Task: estimate the r2SCAN meta-GGA result for a Zn atom (bonded to 4 O and 1 H; to 4 O without the defect; 1.88 Å from the defect) at an O vacancy with one H 3.9 Å away (charge -1; as H on metal; the missing O was bonded to 1 In and 3 Zn; the metals nearest to the vacant site are Zn at 1.5 Å, Zn at 1.7 Å, Zn at 1.8 Å, Zn at 2.6 Å and Zn at 2.9 Å) in amorphous In-Zn oxide (In:Zn = 1:3) (remark: not checked against measurements; a learned potential made the glass; metals trap two of the electrons, and in HSE06 such forms are almost never as stable as charge +1; without the cell's charged background, about 0.2 eV higher per unit of positive charge; with the core hole its sign may differ).
Answer: initial-state Zn 1s binding-energy shift (relative to its element's mean in the defect-free film) 0.14 eV and initial-state Zn 1s binding-energy shift (relative to the same atom without the defect) -0.03 eV

Task: estimate the HSE06 on r²SCAN geometries result for the 36 In atoms in amorphous InGaZnO_x (In/Ga/Zn molar ratio 3/2/1) (defect-free, quenched sample 5) (remark: such values missed their lab check, which had only other elements; a learned potential made the glass).
Answer: mean size of the quadrupole coupling C_Q of ¹¹⁵In (over all) 231 MHz, mean size of the quadrupole coupling C_Q of ¹¹⁵In (over the 3 bonded to 4 O) 275 MHz, mean size of the quadrupole coupling C_Q of ¹¹⁵In (over the 7 bonded to 5 O) 278 MHz and mean size of the quadrupole coupling C_Q of ¹¹⁵In (over the 26 bonded to 6 O) 214 MHz